Computed values

VRaTlS4 in P21/m, #11 by r2SCAN+rVV10 => mean Bader basin volume (Tl) 31.6 Å³, mean Bader basin volume (Ra) 29.9 Å³, mean Bader basin volume (V) 9.5 Å³, mean Bader basin volume (S) 31.7 Å³